Computed values

orthorhombic CaPd4P2 [Cmmm, #65]
functional: DFT (r2SCAN)
Ca-site Vzz: -1.91 ×10²¹ V/m²
ηQ(Ca): 0.33
magnitude of the Ca quadrupole coupling constant: 1.89 MHz
Ca NQR frequency ν_NQR (highest line): 0.399 MHz
P-site Vzz: 5.04 ×10²¹ V/m²
ηQ(P): 0.01

monoclinic Mo2Zn2Al7 [C2/m, #12]
functional: DFT (r2SCAN)
Mo-site Vzz: 5.26 ×10²¹ V/m²
ηQ(Mo): 0.52
magnitude of the Mo quadrupole coupling constant: 2.80 MHz
Mo NQR frequency ν_NQR (highest line): 0.801 MHz
Zn-site Vzz: 8.81 ×10²¹ V/m²
ηQ(Zn): 0.10

orthorhombic La2ScSbO7 [Imma, #74]
functional: DFT (r2SCAN)
Sc-site Vzz: 3.21 ×10²¹ V/m²
ηQ(Sc): 0.95
magnitude of the Sc quadrupole coupling constant: 17.1 MHz
Sc NQR frequency ν_NQR (highest line): 3.30 MHz
Sb-site Vzz: 12.1 ×10²¹ V/m²
ηQ(Sb): 0.26

monoclinic Sc2TiSe4 [C2/m, #12]
functional: DFT (r2SCAN)
Sc-site Vzz: -0.99 ×10²¹ V/m²
ηQ(Sc): 0.13
magnitude of the Sc quadrupole coupling constant: 5.27 MHz
Sc NQR frequency ν_NQR (highest line): 1.13 MHz
Ti-site Vzz: -4.42 ×10²¹ V/m²
ηQ(Ti): 0.21

tetragonal YCu3Ga4 [P4/mmm, #123]
functional: DFT (r2SCAN)
Y-site Vzz: 6.89 ×10²¹ V/m²
ηQ(Y): 0.00
Ga-site Vzz: -2.15 ×10²¹ V/m²
ηQ(Ga): 0.43
magnitude of the Ga quadrupole coupling constant: 8.91 MHz
Ga NQR frequency ν_NQR (highest line): 4.59 MHz

TlUTe2Cl [P21/m]
functional: r2SCAN+rVV10
Tl-site Vzz: -4.71 ×10²¹ V/m²
ηQ(Tl): 0.31
Cl-site Vzz: 2.83 ×10²¹ V/m²
ηQ(Cl): 0.27
magnitude of the Cl quadrupole coupling constant: 5.60 MHz
Cl NQR frequency ν_NQR (highest line): 2.83 MHz

Co3InGe2 [P6/mmm]
functional: DFT (r2SCAN)
Co-site Vzz: -5.02 ×10²¹ V/m²
ηQ(Co): 0.97
magnitude of the Co quadrupole coupling constant: 51.0 MHz
Co NQR frequency ν_NQR (highest line): 9.83 MHz
In-site Vzz: 40.2 ×10²¹ V/m²
ηQ(In): 0.07

orthorhombic Cs2Mg3SiAs4 [C222, #21]
functional: r2SCAN+rVV10
Cs-site Vzz: -5.33 ×10²¹ V/m²
ηQ(Cs): 0.56
magnitude of the Cs quadrupole coupling constant: 0.442 MHz
Cs NQR frequency ν_NQR (highest line): 0.092 MHz
Si-site Vzz: 0.128 ×10²¹ V/m²
ηQ(Si): 0.08

cubic Cs2LiCmCl6 [Fm-3m, #225]
functional: r2SCAN+rVV10
Cs-site Vzz: 0.00 ×10²¹ V/m²
Li-site Vzz: 0.00 ×10²¹ V/m²
principal component of the electric field gradient tensor at curium: 0.00 ×10²¹ V/m²
Cl-site Vzz: 3.69 ×10²¹ V/m²
ηQ(Cl): 0.00
magnitude of the Cl quadrupole coupling constant: 7.30 MHz

filled skutterudite CeOs4P12
functional: DFT (r2SCAN)
Ce-site Vzz: 0.00 ×10²¹ V/m²
P-site Vzz: -6.11 ×10²¹ V/m²
ηQ(P): 0.50

orthorhombic SrMg5In2 [Immm, #71]
functional: DFT (r2SCAN)
Sr-site Vzz: 4.54 ×10²¹ V/m²
ηQ(Sr): 0.11
magnitude of the Sr quadrupole coupling constant: 33.5 MHz
Sr NQR frequency ν_NQR (highest line): 5.57 MHz
In-site Vzz: -1.43 ×10²¹ V/m²
ηQ(In): 0.89

KTl3In2I6 [C2/m]
functional: r2SCAN+rVV10
K-site Vzz: 0.063 ×10²¹ V/m²
ηQ(K): 0.07
magnitude of the K quadrupole coupling constant: 0.091 MHz
K NQR frequency ν_NQR (highest line): 0.046 MHz
In-site Vzz: 0.051 ×10²¹ V/m²
ηQ(In): 0.07

rhombohedral AgCo3Pd2Se8 [R3m, #160]
functional: DFT (r2SCAN)
Ag-site Vzz: -4.89 ×10²¹ V/m²
ηQ(Ag): 0.00
Co-site Vzz: -1.46 ×10²¹ V/m²
ηQ(Co): 0.61
magnitude of the Co quadrupole coupling constant: 14.8 MHz
Co NQR frequency ν_NQR (highest line): 3.05 MHz

triclinic LiTl4Ni4O12 [P1, #1]
functional: r2SCAN+U
Li-site Vzz: -0.159 ×10²¹ V/m²
ηQ(Li): 0.82
magnitude of the Li quadrupole coupling constant: 0.153 MHz
Li NQR frequency ν_NQR (highest line): 0.085 MHz

monoclinic C14H10MnN6Ni [C2/m, #12]
functional: r2SCAN+rVV10
Mn-site Vzz: 1.28 ×10²¹ V/m²
ηQ(Mn): 0.77
magnitude of the Mn quadrupole coupling constant: 10.2 MHz
Mn NQR frequency ν_NQR (highest line): 2.81 MHz
Ni-site Vzz: -3.72 ×10²¹ V/m²
ηQ(Ni): 0.03

triclinic Cu8ZnAl2 [P-1, #2]
functional: DFT (r2SCAN)
Zn-site Vzz: 0.87 ×10²¹ V/m²
ηQ(Zn): 0.28
magnitude of the Zn quadrupole coupling constant: 2.57 MHz
Zn NQR frequency ν_NQR (highest line): 0.760 MHz
Al-site Vzz: 0.21 ×10²¹ V/m²
ηQ(Al): 0.79

tetragonal LaAu4Zn2 [I4/mmm, #139]
functional: DFT (r2SCAN)
La-site Vzz: -2.75 ×10²¹ V/m²
ηQ(La): 0.00
magnitude of the La quadrupole coupling constant: 13.7 MHz
La NQR frequency ν_NQR (highest line): 2.93 MHz

monoclinic Ba4CePd3O12 [C2/m, #12]
functional: DFT (r2SCAN)
Ce-site Vzz: -1.72 ×10²¹ V/m²
ηQ(Ce): 0.12

hexagonal LaCdTl [P6_3/mmc, #194]
functional: DFT (r2SCAN)
La-site Vzz: -1.03 ×10²¹ V/m²
ηQ(La): 0.00
magnitude of the La quadrupole coupling constant: 5.15 MHz
La NQR frequency ν_NQR (highest line): 1.10 MHz
Cd-site Vzz: 9.80 ×10²¹ V/m²
ηQ(Cd): 0.00

hexagonal TaMnGe [P-62m, #189]
functional: DFT (r2SCAN)
Ta-site Vzz: -8.79 ×10²¹ V/m²
ηQ(Ta): 0.79
magnitude of the Ta quadrupole coupling constant: 674 MHz
Ta NQR frequency ν_NQR (highest line): 135 MHz
Mn-site Vzz: 0.39 ×10²¹ V/m²
ηQ(Mn): 0.41

Ra2MgAs2 [Ibam]
functional: r2SCAN+rVV10
Ra-site Vzz: -13.4 ×10²¹ V/m²
ηQ(Ra): 0.04
Mg-site Vzz: -0.37 ×10²¹ V/m²
ηQ(Mg): 0.61
magnitude of the Mg quadrupole coupling constant: 1.79 MHz
Mg NQR frequency ν_NQR (highest line): 0.505 MHz

YScRuIn [P4mm]
functional: DFT (r2SCAN)
Y-site Vzz: -0.75 ×10²¹ V/m²
ηQ(Y): 0.00
Sc-site Vzz: 1.73 ×10²¹ V/m²
ηQ(Sc): 0.00
magnitude of the Sc quadrupole coupling constant: 9.19 MHz
Sc NQR frequency ν_NQR (highest line): 1.97 MHz

monoclinic Fe2VTe4 [C2/m, #12]
functional: DFT (r2SCAN)
Fe-site Vzz: -4.70 ×10²¹ V/m²
ηQ(Fe): 0.84
V-site Vzz: 1.45 ×10²¹ V/m²
ηQ(V): 0.74
magnitude of the V quadrupole coupling constant: 1.82 MHz
V NQR frequency ν_NQR (highest line): 0.367 MHz

trigonal LiAgTiF6 [P-31c, #163]
functional: DFT (r2SCAN)
Li-site Vzz: -0.031 ×10²¹ V/m²
ηQ(Li): 0.00
magnitude of the Li quadrupole coupling constant: 0.030 MHz
Li NQR frequency ν_NQR (highest line): 0.015 MHz
Ag-site Vzz: -1.11 ×10²¹ V/m²
ηQ(Ag): 0.00

tetragonal CsRbK2OBr2 [I4mm, #107]
functional: r2SCAN+rVV10
Cs-site Vzz: -12.7 ×10²¹ V/m²
ηQ(Cs): 0.00
magnitude of the Cs quadrupole coupling constant: 1.05 MHz
Cs NQR frequency ν_NQR (highest line): 0.226 MHz
Rb-site Vzz: -8.72 ×10²¹ V/m²
ηQ(Rb): 0.00

monoclinic Rb2GaPu3O12 [C2/m, #12]
functional: r2SCAN+U
Rb-site Vzz: -0.48 ×10²¹ V/m²
ηQ(Rb): 0.54
magnitude of the Rb quadrupole coupling constant: 1.55 MHz
Rb NQR frequency ν_NQR (highest line): 0.812 MHz
Ga-site Vzz: -6.25 ×10²¹ V/m²
ηQ(Ga): 0.05

tetragonal LaNiSiH [P4/nmm, #129]
functional: DFT (r2SCAN)
La-site Vzz: -0.53 ×10²¹ V/m²
ηQ(La): 0.00
magnitude of the La quadrupole coupling constant: 2.64 MHz
La NQR frequency ν_NQR (highest line): 0.566 MHz
Ni-site Vzz: -0.46 ×10²¹ V/m²
ηQ(Ni): 0.00

orthorhombic CrRu3 [Imm2, #44]
functional: DFT (r2SCAN)
Cr-site Vzz: 0.88 ×10²¹ V/m²
ηQ(Cr): 0.53
magnitude of the Cr quadrupole coupling constant: 3.19 MHz
Cr NQR frequency ν_NQR (highest line): 1.67 MHz

monoclinic LaMnTeO6 [C2/c, #15]
functional: r2SCAN+U
La-site Vzz: -11.6 ×10²¹ V/m²
ηQ(La): 0.23
magnitude of the La quadrupole coupling constant: 57.9 MHz
La NQR frequency ν_NQR (highest line): 12.4 MHz
Mn-site Vzz: -4.89 ×10²¹ V/m²
ηQ(Mn): 0.43

rhombohedral Ba2PtGa [R3m, #160]
functional: r2SCAN+rVV10
Ga-site Vzz: 8.32 ×10²¹ V/m²
ηQ(Ga): 0.00
magnitude of the Ga quadrupole coupling constant: 34.4 MHz
Ga NQR frequency ν_NQR (highest line): 17.2 MHz

Mg2Ag2Sn [P4/mbm]
functional: DFT (r2SCAN)
Mg-site Vzz: 1.42 ×10²¹ V/m²
ηQ(Mg): 0.36
magnitude of the Mg quadrupole coupling constant: 6.85 MHz
Mg NQR frequency ν_NQR (highest line): 2.01 MHz
Ag-site Vzz: -3.43 ×10²¹ V/m²
ηQ(Ag): 0.39

Ag5Zn4Ga [P4/mmm]
functional: DFT (r2SCAN)
Ga-site Vzz: -1.77 ×10²¹ V/m²
ηQ(Ga): 0.00
magnitude of the Ga quadrupole coupling constant: 7.31 MHz
Ga NQR frequency ν_NQR (highest line): 3.65 MHz